First-principles data

r2SCAN on HSE06 geometries gives the Cu_i-S_O associate in monoclinic hafnium oxide (charge 0, spin 1/2, on the O site with 3 Hf at a mean 2.08 Å, about C1 symmetry, nucleus: O with 4 Hf at 2.10 to 2.26 Å and 1 Cu at 2.31 Å, 2.31 Å from the atom with the most spin) (remark: this charge is never the stable one; in a test radical the isotropic part was over 25% off the all-electron value) an isotropic ¹⁷O hyperfine constant A_iso of -61.3 MHz and an anisotropic ¹⁷O hyperfine coupling constant b (A∥ = a + 2b) of -10.7 MHz.

DD-PBE0 on HSE06 geometries gives the point defect Ir_In in c-indium oxide (charge +1, spin 1/2, on the In site with 6 O at a mean 2.18 Å, about Ci symmetry, nucleus: O with 1 Ir at 2.00 Å and 3 In at 2.22 to 2.29 Å, 2.0 Å from the atom with the most spin, mean of 2 alike) an isotropic ¹⁷O hyperfine constant A_iso of -4.41 MHz, an anisotropic ¹⁷O hyperfine coupling constant b (A∥ = a + 2b) of -10.3 MHz, a ¹⁷O quadrupole coupling constant of -4.11 MHz and a Voronoi spin population of the atom of 0.061 electrons.